MnWO4 (space group P2/c); r²SCAN0; calculated Eg^dir 4.74 eV